Formula, Space group, System, Theory, Remark, Highest zone-center phonon [cm⁻¹]
Cs2SCl4IBr, I4mm, -, GGA-PBEsol, without LO-TO splitting, 326
PdAu5, Cmmm, on the lattice of NiAu5, SevenNet-l3i5 (machine-learned potential), without LO-TO splitting, 146